compound, system, theory, remark, C_Q(¹¹⁵In) [MHz]
amorphous InGaZnO4 quenched at 270 K/ps, "In atom (bonded to 6 O; 3.70 Å from the defect) at an O vacancy holding two H (charge +2; as one H on metal and a hydroxyl; the missing O was bonded to 2 In, 1 Ga and 1 Zn; nearest metals Ga at 1.7 Å, Zn at 2.2 Å, In at 2.3 Å, In at 2.3 Å and In at 3.7 Å)", HSE06 on r²SCAN geometries, "such values missed their lab check, which had only other elements; a learned potential made the glass", 200